According to HSE06, InCo2Zr (space group #71) (remark: doubtful) has a V/N of 16.6 Å³ per atom. At the PBEsol level, Zn3Hg3Mg2Te8 (space group #156) shows a bulk modulus of 42 GPa.